Simulation summary

the reaction Ru(hfac)2(CO)2(g) + BH3(g) → Ru(s) + BH2OC(CF3)(CHC(CF3)(O))(g) + Hhfac(g) + 2 CO(g) (Hhfac: hexafluoroacetylacetone (enol), hfac: hexafluoroacetylacetonate) was studied in RPBE//rev-vdW-DF2 (remark: this method missed its lab check, putting depositions too far uphill), where its electronic energy change of the reaction, ΔE equals 0.07 eV, its reaction free energy at 200 °C with each gas at 1 bar equals -1.62 eV, its reaction free energy at 300 °C with each gas at 1 bar equals -1.97 eV and its reaction free energy at 400 °C with each gas at 1 bar equals -2.30 eV.